Within hybrid DFT (HSE06), the Ga(Al)-La(Al) associate in alpha-aluminium oxide (R-3c, No. 167) (charge -1, spin 1/2, about C1 symmetry, nucleus: Al with 6 O at 1.84 to 1.98 Å, 3.67 Å from the atom with the most spin) (remark: this charge is never the stable one; the isotropic part lacks core polarization) is found to have a smallest-magnitude principal value of the ²⁷Al hyperfine tensor of 6.83 MHz, a principal ²⁷Al hyperfine coupling of second-largest magnitude of 7.22 MHz and a largest-magnitude principal value of the ²⁷Al hyperfine tensor of 8.11 MHz.
Within hybrid DFT (HSE06), the Mg(Al)-Mg(Al) associate in 2H-aluminum nitride (charge 0, spin 1, about Cs symmetry, nucleus: Al with 4 N at 1.87 to 1.91 Å, 2.93 Å from the atom with the most spin) (remark: the isotropic part lacks core polarization) is found to have a smallest-magnitude principal value of the ²⁷Al hyperfine tensor of -10.0 MHz, a principal ²⁷Al hyperfine coupling of second-largest magnitude of -11.6 MHz and a largest-magnitude principal value of the ²⁷Al hyperfine tensor of -11.7 MHz.